DFT results

| crystal | case | functional | remark | stretching force constant between H and Zr (the nearest Zr) [eV/Å²] | stretching force constant between H and Zr (the 2nd nearest Zr) [eV/Å²] | stretching force constant between H and Zr (the 3rd nearest Zr) [eV/Å²] | stretching force constant between H and O (the nearest O) [eV/Å²] | stretching force constant between H and O (the 2nd nearest O) [eV/Å²] |
|---|---|---|---|---|---|---|---|---|
| baddeleyite (zirconium(IV) oxide) | H-for-O substitution, -1 charged defect at the triply coordinated oxygen position | DFT (PBEsol) | rough, as an atom is too loosely held to be harmonic; sensitive to a small gap between the defect's levels | 2.1 | 2.0 | 1.0 | 1.4 | 0.8 |